platinum (space group Fm-3m), Ga substitutional, substituted fraction x = 1/27 / PET-OMAD-S (machine-learned potential) / ΔE_sub -1.8 eV
AlB2-type tantalum diboride, Hf replacing Ta, +0.75% biaxial strain in the (0001) plane, 1/8 doping / PET-MAD-S 1.6 (machine-learned potential) / ΔE_sub -1.4 eV